DFT results

Task: estimate the vdW-DF result for γ-MgH2 (space group Pbcn) (started as Pca21).
Answer: total energy with respect to the rutile-type structure 4.07 meV atom⁻¹

Q: What does PBE give for HfO2 (space group No. 152)?
A: The total energy with respect to the rutile-type structure is 251.2 meV atom⁻¹.